{"formula": "rhombohedral MgIn2Se2S2", "sg": "R-3m", "xc": "DFT-r2SCAN", "formation energy [eV/atom]": -1.00}
{"formula": "monoclinic Th3IrTe2", "sg": "C2/m", "xc": "RPBE", "adsorption energy of H by RPBE [eV]": -0.54, "adsorption energy of OH by RPBE [eV]": -1.84, "adsorption energy of H less that of OH by RPBE [eV]": 1.31}
{"formula": "monoclinic Be15FeO16", "sg": "Cm", "xc": "PBE0", "formation energy [eV/atom]": -2.74}
{"formula": "hexagonal Th5Bi3", "sg": "P63/mcm", "xc": "r²SCAN+rVV10", "formation energy [eV/atom]": -0.52}
{"formula": "rhombohedral Bi2SiTe4", "sg": "R-3m", "xc": "rev-vdW-DF2", "net magnetic moment [μB/atom]": 0.00}
{"formula": "CaMgTi2O6", "sg": "R3", "xc": "derived from HSE06, and from the study of self-trapping (r²SCAN, with the carrier's self-interaction removed), with any spin-orbit correction", "calculated band gap, with any spin-orbit shift, less the depth of the self-trapped electron's level [eV]": 3.66}
{"formula": "trigonal Ag2InGaO4", "sg": "P-3m1", "case": "neutral oxygen monovacancy, O-rich growth conditions", "xc": "DFT-r2SCAN", "formation energy [eV]": 3.44}
{"formula": "tetragonal Mg24Zn4Ni3SnO32", "sg": "I4/mmm", "xc": "r²SCAN+U", "volume [Å³/atom]": 9.6}